Calculated properties

Task: estimate the r2SCAN+rVV10 result for a surface Hf atom (bonded to 4 O and 3 Cl, and to F of the adsorbate; 2.0 Å below the adsorbate-free surface's top heavy atom) beside reacted HF (split into F (on Hf) and H (on Cl)) on chlorinated monoclinic HfO2(-111), with 2.3 terminal Cl and 6.9 bridging Cl per nm² (coverage 0.76 per nm²) (remark: other products may be lower).
Answer: shortest bond length Hf-O 2.00 Å, longest bond length Hf-O 2.24 Å, shortest bond length Hf-Cl 2.57 Å, longest bond length Hf-Cl 3.05 Å and bond length Hf-F (to the adsorbate) 2.20 Å